Simulation summary

## In grain-boundary diffusion in fcc Cu along the Σ5 (210)[001] symmetric tilt boundary
RPBE results
remark: the same calculation in r2SCAN missed its lab check; may depend on the cell's width
migration energy of the substitutional indium–copper vacancy complex along [001]: 1.18 eV
migration energy of the substitutional indium–copper vacancy complex along [1-20]: 1.18 eV